At the r2SCAN+rVV10 level, orthorhombic Bi₃Cs₃MgSr₂ (No. 67) shows a net magnetization of 0.00 μ_B/atom.

According to r2SCAN+rVV10, monoclinic AsAu₂S₂ (No. 12) has a V/N of 22.7 Å3/atom.